DFT results

* alpha-quartz SiO₂, carbon–potassium complex (C(O)–Kᵢ), charge state +1, C1 symmetry: r2SCAN meta-GGA average distance between the defect C atom and 2 neighboring Si atoms 1.823 Å, net μ_spin 2 μ_B
* AlH₂(N(CH₃)₃) adsorbed on the Ni(111) surface: rev-vdW-DF2 (remark: this method missed its lab check) energy of formation from Al(s), CH₄(g), NH₃(g) and H₂(g) -0.04 eV
* solid Ti(C5Me5)(C5H12NO)(Me)2 (C5H12NO has SMILES CN([O-])C(C)(C)C), molecular solid, space group: P21/c, formula units per primitive cell: 4: rev-vdW-DF2 ρ_calc 1.192 g/cc, unit-cell length along the unique axis 16.322 Å
* Si (Fd-3m) with Sn on 1.56% of the Si sites (7.7×10²⁰ cm⁻³), periodic array of neutral dopants, at the undoped r2SCAN lattice, no spin-orbit coupling: r2SCAN meta-GGA (remark: not checked against measurements) relative conduction band velocity at EF assuming one electron per dopant (doped over undoped, with the dopant-array band-folding correction) 0.99, retained spectral weight (unfolded conduction band, at the level for 1 electron/dopant) 98 %, proportion of conduction-band wavefunction weight on Sn sites at EF assuming one electron per dopant 2.0 %, CB weight on replaced host atom (undoped, at EF for n = N_dopant) 1.6 %